DFT results

NaPt2Se3 in R-3m by EV93 (remark: doubtful) → mean electronic relative permittivity 10.32, long-wavelength refractive index (mean over directions) 3.212
NaAgZnSiTe4 in I-4 by DFT (r2SCAN) → mean electronic relative permittivity 7.196, long-wavelength refractive index (mean over directions) 2.683
trigonal ScGa4AlSb6 in P3m1, trigonal by DFT (r2SCAN) (remark: doubtful) → mean electronic relative permittivity 13.50, long-wavelength refractive index (mean over directions) 3.674
monoclinic SrPdO3 in C2/m, monoclinic, (010) plane strained biaxially by +2% by r2SCAN+D3(BJ) → mean electronic relative permittivity 5.517, long-wavelength refractive index (mean over directions) 2.349
Cd2HgZnS4 in Cm by DFT (PBEsol) (remark: doubtful) → mean electronic relative permittivity 7.417, long-wavelength refractive index (mean over directions) 2.723
RbAuS2 in P4/mbm by DFT (PBEsol) → mean electronic relative permittivity 6.317, long-wavelength refractive index (mean over directions) 2.513
tetragonal K3InBr4 in I4/mmm, tetragonal by DFT (r2SCAN) → mean electronic relative permittivity 3.210, long-wavelength refractive index (mean over directions) 1.792
cubic CsNa2Sb in Fm-3m, cubic by DFT (PBEsol) (remark: doubtful) → mean electronic relative permittivity 9.897, long-wavelength refractive index (mean over directions) 3.146
cubic ZnTiIrGa in F-43m, cubic by DFT (PBEsol) (remark: doubtful) → mean electronic relative permittivity 29.64, long-wavelength refractive index (mean over directions) 5.444
Cs2Rb2AuI2Cl in P2/m by DFT (PBEsol) → mean electronic relative permittivity 3.029, long-wavelength refractive index (mean over directions) 1.740
monoclinic Li2AgPSeS3 in Cm, monoclinic by DFT (r2SCAN) → mean electronic relative permittivity 5.130, long-wavelength refractive index (mean over directions) 2.265
AgTlSnClF5 in P1 by DFT (r2SCAN) → mean electronic relative permittivity 2.607, long-wavelength refractive index (mean over directions) 1.615